formula	symmetry	method	remark	result
ZnCoTe₂	#115	r²SCAN	-	maximum site-projected spin moment 2.073 Bohr magnetons
Ge₂BiSb₃Te₈	#6	LDA	doubtful: it includes the strain energy of another functional's geometry	enthalpy of formation 0.02 eV atom⁻¹